DFT results

Formula & Space group & Functional & Result \\
\hline
Ca2ZnSi2 & C2/m & r2SCAN meta-GGA & average QTAIM charge of Ca 1.37 e; average QTAIM charge of Zn -0.40 e; average QTAIM charge of Si -1.17 e \\
Y6AlSe3S2 & C2/m & r2SCAN meta-GGA & Fermi-level DOS projected onto Y 4d orbitals (per eV per Y atom) 0.63; Fermi-level DOS projected onto Al 3p orbitals (per eV per Al atom) 0.29; Fermi-level DOS projected onto Se 4p orbitals (per eV per Se atom) 0.077; Fermi-level DOS projected onto S 3p orbitals (per eV per S atom) 0.056 \\